First-principles data

When rock-salt ZnO (No. 225) is calculated with HSE06+D3(BJ), the calculated electronic band gap is 2.87 eV. In experiments on ZnO (P63mc), the band gap is 3.2 eV (bulk).
We ran PET-OMAD-S (machine-learned potential) on HfZrRu2Sb2 (P-4m2) (remark: without LO-TO splitting) and found that its highest optical phonon frequency at Γ is 186 cm⁻¹.
We ran LDA on Ir₂Ru (No. 71) and found that its mean density of states in a window of roughly ±0.2 eV centred on E_F is 0.827 states/eV per atom and its average Fermi velocity is 6.182 10⁵ m/s.
We ran LDA on TiSi (P4/mmm) and found that its volume is 13.7 Å^3/atom.
When Lu₃CuAg₂O₆ (No. 12) is calculated with HSE06, the volume is 15.5 Å^3/atom.
When CaFe₂Si₂ (No. 139) (-1% [100] uniaxial strain) is calculated with PBEsol+SOC, the mean density of states in a window of roughly ±0.2 eV centred on E_F is 0.862 states/eV per atom, the largest on-site spin moment is 1.486 μ_B and the largest absolute orbital contribution to an atom's magnetic moment is 0.044 μ_B.
When Zr₂IrCo₃ (No. 166) is calculated with HSE06, the enthalpy of formation is -0.07 eV per atom.
We ran PBEsol on B₄PBiSb₂ (No. 160) and found that its calculated lowest direct band-gap energy E_dir is 0.294 eV.
We ran PBEsol on La₂TaNb₃Ir₄ (No. 21) and found that its longitudinal wave velocity of the polycrystalline aggregate is 4.433 km/s, its shear sound speed (polycrystalline) is 2.126 km/s and its Debye temperature from elastic constants is 259.1 K.
We ran r²SCAN on ordered InP₀.₂Sb₀.₈ (No. 160) and found that its lowest zone-centre optic mode frequency (negative when imaginary) is 26.89 cm⁻¹.
We ran SCAN+rVV10 on HfAu₂ (No. 139) and found that its mean density of states in a window of roughly ±0.2 eV centred on E_F is 0.435 states/eV per atom and its average Fermi velocity is 3.711 10⁵ m/s.
We ran r²SCAN on TiCr₃Al₂ (No. 123) (remark: doubtful) and found that its elastic modulus C13 is 80.08 GPa, its elastic modulus C33 is 211.9 GPa, its elastic modulus C44 is 127.8 GPa, its largest on-site spin moment is 2.999 μ_B, its Hill-averaged Poisson ratio is 0.191 and its longitudinal wave velocity of the polycrystalline aggregate is 7.104 km/s.
We ran vdW-DF3-opt1 on GaAuBi₂ (No. 160) and found that its volume is 31.9 Å^3/atom.
When Y₃GaN (No. 221) (-0.8% [001] uniaxial strain) is calculated with LDA, the volume is 20.0 Å^3/atom.
When Ta₂GeC (No. 160) is calculated with PET-OMat-S (machine-learned potential) (remark: without LO-TO splitting), the highest optical phonon frequency at Γ is 624 cm⁻¹.
When BaFeRhP2 (I-4m2) is calculated with r²SCAN, the enthalpy of formation is -0.92 eV per atom.